harmonic transition-state theory on RPBE//rev-vdW-DF2 predicts that the reaction cyclo[CH(CH3)CH2CH2CH2CH2]* → cyclo[C(CH3)CH2CH2CH2CH2]* + H* on Hf/N-terminated HfN(100) has a log10 of the backward rate constant in site⁻¹ s⁻¹ at 300 °C and unit coverages of -3.7 and a log10 of the probability of reaction per surface impingement from the gas at 300 °C of -23.3.

r2SCAN gives diffusion of the Sc self-interstitial along the Σ3 (112)[1-10] symmetric tilt grain boundary in L12 Al3Sc (remark: not checked against measurements; a path might leave an antisite behind) a migration energy along [11̄0] of 2.39 eV.

PBEsol predicts that a Ni atom occupying a B lattice site in cubic boron arsenide (space group F4̄3m, cubic) (charge +1) (remark: rough, as its electronic state depends on the k-points; the force constants are rough; sensitive to a small gap between the defect's levels) has a Ni self-force constant along the softest principal axis of 12.7 eV/Å², a middle eigenvalue of the on-site force-constant matrix of Ni of 12.8 eV/Å² and an on-site IFC of Ni (stiffest axis) of 21.7 eV/Å².

rev-vdW-DF2 predicts that the reaction CoCl2* → CoCl* + Cl* on Co/Si-terminated CoSi(100) precovered with 15.4 H per nm² (1.17 nm² cell) (remark: the barrier may be too high, as the path starts above the reactants' lowest state) has a length of the breaking Co-Cl bond in the transition state of 2.98 Å, a TS imaginary mode frequency with a frozen slab (absolute value) of 40 cm^-1, a net charge on the adsorbate at the saddle point (Bader partitioning) of -0.70 e and a ΔZPE‡ (forward) of -0.02 eV.

a mean-field microkinetic model on r²SCAN+rVV10//rev-vdW-DF2 (worse than guessing on published processes) predicts that thermal ALD of CuAl on Al/Cu-terminated η2-CuAl(001) (axes b < c < a) from Cu(dmap)2, then Al(CH3)3, then H2 (doses: 10 Pa for 2 s then 100 Pa for 10 s then 100 Pa for 10 s, with 5 s purges, dmap: 1-dimethylamino-2-propoxide) (remark: this model missed its lab check; the window may not be saturated; growth from the precursor alone may be false; the precursor already loosens a ligand as it lands; the model has no sink for the precursor's carbon, so any that stays limits growth; saturation is unsure, as dense layers rebuild the surface) has a T_min of the ALD window (scan range 50–400 °C) of 100 °C.

HSE06 ΔSCF on r²SCAN+rVV10 geometries gives a surface N atom (bonded to H and 2 Si, and to Hf of the adsorbate; 0.7 Å below the adsorbate-free surface's top heavy atom) beside intact adsorbed Hf(NMe2)4 on amorphous Si3N4 with 4.3 F and 4.3 NH per nm² (coverage 0.86 per nm²) (remark: its lab check passed, but had no case like this; one small patch, and a learned potential made the glass; the surface is metastable, as it has a lower form) a N 1s core-level binding energy (CLBE, from the surface's pre-adsorption vacuum level, aligned to one measured peak) of 403.16 eV and a ΔE_B(N 1s) relative to the substrate line of 0.25 eV.

transition-state theory on RPBE with r²SCAN+rVV10's prefactor gives a single F adatom on Ag(110) (remark: the same calculation in r2SCAN+rVV10 missed its lab check on barriers; only a scale, as the barrier is under 3 kT) a k_hop per path along the easiest direction (T = 400 °C) of 5e+11 s⁻¹.

DD-r²SCAN predicts that Mn on B's site in BN (space group F-43m) (net spin 3 μB at charge +1 and 4 μB at charge 0, in a metastable form at charge +1) (remark: such values missed their lab check) has an E(q = +1, R_eq of q = 0) − E(q = +1, R_eq of q = +1) of 0.58 eV, a S_HR in charge state +1, from the geometry of charge state 0 of 7.3, an effective vibrational energy ħΩ of the charge +1 state along the +1/0 configuration coordinate of 67 meV, an E(q = 0, R_eq of q = +1) − E(q = 0, R_eq of q = 0) of 0.62 eV, a S_HR in charge state 0, from the geometry of charge state +1 of 7.5 and an effective vibrational energy ħΩ of the charge 0 state along the +1/0 configuration coordinate of 73 meV.

r²SCAN on HSE06 geometries predicts that the Be–vacancy pair (V_C–Be_C) in carbon (space group Fd3̄m, cubic) (charge +1, spin 1/2, about Cs symmetry, nucleus: C with 3 C at 1.51 to 1.53 Å and 1 Be at 1.95 Å, 2.67 Å from the atom with the most spin, mean of 2 alike) (remark: may not be the lowest state of this charge) has a Voronoi spin population of the atom of 0.043 electrons.

r2SCAN predicts that a regular Si-O bond near the interface of HfO₂/SiO₂ on Si₀.₇₅Ge₀.₂₅(001) strained to Si (1.7 Å into the amorphous SiO2 from interface 1, the upper (001) face of Si0.75Ge0.25 against SiO2, total charge 0, reaction: among the atoms of Si-O + H2, a step that breaks Hf-H and H-H and forms O-H and Si-H) (remark: one path at one site in one model; not checked against measurements) has a relative energy of the initial state (zero: separated neutral site and H₂ gas molecule) of -0.26 eV and an energy of the final state with respect to the neutral site plus free H₂ of 1.77 eV.

HSE06 ΔSCF gives an O atom (bonded to 1 H at 1.00 Å, 1 Al at 1.74 Å and 1 In at 2.13 Å; bonded to the added H; 2.1 Å into the amorphous InGa3Zn2O8 from the interface) at N on O's site with added H (charge +6; 1.6 Å into the amorphous InGa3Zn2O8 from the interface) in a stack of amorphous InGa₃Zn₂O₈ capped with amorphous Al₂O₃ (remark: atoms' shifts narrowly missed their lab check; one small model of the interface; includes a wider rearrangement of the stack; an unsure alignment) an O 1s core-electron binding energy shift (ΔCEBE), zeroed at the interior average of the amorphous InGa₃Zn₂O₈ film without the defect of 1.89 eV.

PBEsol on r²SCAN+rVV10 geometries predicts that the short-circuited Mo(110)/Pca2_1-Hf₀.₅Zr₀.₅O₂(001)/Mo(110) heterostructure (8 cation planes thick, ordered alloy, bcc Mo strained to fit the film, abrupt single-domain model, polarization counted from cubic fluorite, with Ti in place of the metal of the electrode's first plane at its top interface) (remark: not checked against measurements; a band edge is near the Fermi level in r2SCAN+rVV10, so carriers may spill into the film; electrons in the film probably pin an interface's barrier; such voltages were far off in lab checks, mostly with the wrong sign) has a built-in potential at zero displacement field (top minus bottom electron barrier) of -0.79 V.

r2SCAN gives an O atom (bonded to 3 Ga; 3.71 Å from the defect) at interstitial H (charge -1; as H on metal; nearest metals Ga at 1.7 Å, Ga at 1.8 Å, Zn at 2.7 Å, Zn at 3.0 Å and Ga at 3.1 Å) in amorphous Ga-Zn-O with Ga:Zn = 2:1 (remark: such values missed their lab check; a learned potential made the glass; usually not the lowest form at this charge) a nuclear quadrupole coupling constant C_Q of ¹⁷O of 5.14 MHz and a η (EFG) of 0.32.

LAK on r²SCAN geometries gives an O atom (bonded to 1 In and 2 Ga; to 1 In and 3 Ga without the defect; 3.19 Å from the defect) at an O vacancy (charge 0; the missing O was bonded to 1 In, 1 Ga and 1 Zn; nearest metals Ga at 1.5 Å, In at 1.6 Å, Zn at 2.2 Å, Ga at 3.3 Å and Ga at 3.6 Å) in In-Ga-Zn oxide (amorphous, 1:4:1 metal atomic ratio) (remark: such values missed their lab check; a learned potential made the glass) a nuclear quadrupole coupling constant C_Q of ¹⁷O of 3.40 MHz.

HISS gives V_O–H complex near the a-La₂O₃/a-SiO₂ interface (1.8 Å into the amorphous La2O3 from interface 1) (remark: one site in one model; the defect moves or rebonds away from this site; a lower structure may be missing; the passivant doesn't stay bonded at the defect; a nearby site is lower; a lower state of another sort isn't counted; includes a wider rearrangement of the stack; an unsure charge correction; not checked against measurements) a binding energy of H relative to a free H atom (positive if bound), charge state +2 before and after binding of 0.96 eV.

PBEsol on HSE06 geometries gives a Co atom occupying a Hf lattice site in hafnon (hafnium orthosilicate) (charge -1, spin 2, about C2v symmetry, nucleus: O with 1 Si at 1.59 Å and 1 Hf at 2.01 Å, 2.64 Å from the atom with the most spin, mean of 2 alike) an isotropic hyperfine interaction with the oxygen-17 nucleus of -1.07 MHz, an anisotropic part b of the ¹⁷O hyperfine interaction (A∥ = a_iso + 2b) of -1.64 MHz, an oxygen-17 quadrupole coupling constant (QCC) of -3.02 MHz and a Voronoi spin population of the atom of 0.030 electrons.

HSE06 predicts that Se on S's site next to interstitial H in 2H-MoS2 (space group P63/mmc) (2H polytype, at the measured lattice, charge 0, C1 symmetry, local vibrational mode: the 3rd highest of 3, a bend or wag of H across its bond to S) has a harmonic vibrational wavenumber of 575 cm^-1.

HSE06 gives a V_O–2F complex near the a-SiO₂/β-Ga₂O₃(2̄01) interface (1.0 Å into the β-Ga2O3 from interface 1) (remark: one site in one model; not checked against measurements) a passivation reaction energy (negative if exothermic) exchanging atoms with F2 molecules (Fermi level at mid-gap of β-Ga2O3) of -6.13 eV and a passivation reaction energy (negative if exothermic) from 2 HF, releasing H2 (Fermi level at mid-gap of β-Ga2O3) of -0.32 eV.

r2SCAN gives the F dopant at the O site of amorphous Ga-Zn-O with cation ratio Ga:Zn = 5:1 (at an O site originally bonded to Ga at 1.86 Å, Ga at 1.86 Å, Ga at 1.95 Å) (remark: a learned potential made the glass; not checked against measurements; one site in one model; one of its charges may have a lower form) an E_CBM - E(+/-) of 0.00 eV.

r²SCAN on HSE06 geometries gives a Zn–Ge defect pair (Zn_In–Ge_In) in c-indium(III) oxide (charge +1, spin 1/2, on the In site with 6 O at a mean 2.18 Å and the In site with 6 O at a mean 2.19 Å, about C1 symmetry, nucleus: In with 6 O at 2.11 to 2.43 Å, 2.43 Å from the atom with the most spin) (remark: a lower, rearranged state exists; the isotropic part lacks core polarization) an isotropic hyperfine coupling constant a_iso for ¹¹⁵In of -165 MHz and an anisotropic ¹¹⁵In hyperfine interaction constant b (A∥ = a + 2b) of 1.46 MHz.

HSE06 gives a N–N defect pair (N_O–N_O) in HZO (space group Pc, monoclinic) (an ordered alloy, in its lowest form at each charge) (remark: the supercell may bias an open shell's anisotropy; not checked against measurements) a formation enthalpy change ΔH_f of the defect (q = +1, E_F = E_VBM) at -1.5% hydrostatic volumetric strain of 112 meV, a formation enthalpy change ΔH_f of the defect (q = +1, E_F = E_VBM) at +1.5% hydrostatic volumetric strain of -115 meV, a strain-induced shift in formation energy under -2% in-plane biaxial strain on (001), q = +1, E_F = E_VBM of 117 meV, a strain-induced shift in formation energy under +2% in-plane biaxial strain on (001), q = +1, E_F = E_VBM of -130 meV, a ΔE^f (q = +1, E_F = E_v, σ ∥ [100], ε = -1%) of -17 meV and a ΔE^f (q = +1, E_F = E_v, σ ∥ [100], ε = +1%) of 15 meV.

PBEsol predicts that phosphorus diffusing along a symmetric Σ3 (112)[11̄0] tilt boundary in FCC rhodium (remark: the same calculation in r2SCAN missed its lab check) has a vacancy-mediated migration barrier of substitutional P on Rh sites along [11̄0], as an P–vacancy pair of 0.75 eV, a vacancy-mediated migration barrier of substitutional P on Rh sites along [111̄], as an P–vacancy pair of 1.01 eV, an E_m(P_i) along [11̄0], interstitial or interstitialcy of 1.27 eV and an E_m(P_i) along [111̄], interstitial or interstitialcy of 3.18 eV.

HSE06 predicts that Al on Zn's site next to interstitial H in zinc-blende ZnS (space group F-43m) (in its lowest form at each charge) (remark: the pair may not be bound; not checked against measurements) has a formation enthalpy change ΔH_f of the defect (q = +2, E_F = E_VBM) at -1.5% hydrostatic volumetric strain of 132 meV, a formation enthalpy change ΔH_f of the defect (q = +2, E_F = E_VBM) at +1.5% hydrostatic volumetric strain of -130 meV, a formation energy relative to the unstrained crystal at +2% biaxial strain in the (001) plane, most stable orientation, defect charge +2, Fermi energy at the valence band edge of 11 meV, a change in defect formation energy at -1% strain under uniaxial stress along [110] for charge state +2, most favorable orientation, Fermi level at the VBM of 110 meV and a change in defect formation energy at +1% strain under uniaxial stress along [110] for charge state +2, most favorable orientation, Fermi level at the VBM of -10 meV.

HSE06 gives a Ni atom occupying a Si lattice site in disilicon dinitride oxide (space group Cmc2₁, orthorhombic) (charge 0, spin 2, about C1 symmetry, nucleus: N with 2 Si at 1.75 to 1.76 Å and 1 Ni at 1.90 Å, 1.9 Å from the atom with the most spin) a p contribution to the site's PAW-sphere spin magnetisation of 0.564 electrons.